crystal & case & method & remark & ⁵⁵Mn quadrupole coupling constant C$_Q$ [MHz] & quadrupolar asymmetry parameter η$_Q$ \\
\hline
GaN & Mg$_{\mathrm{Ga}}$–Mn$_{\mathrm{Ga}}$ center, charge -1, spin 2, about Cs symmetry, nucleus: Mn with 4 N at 1.89 to 2.02 Å, part of the defect and with the most spin & HSE06 & not checked against measurements & 60.5 & 0.82 \\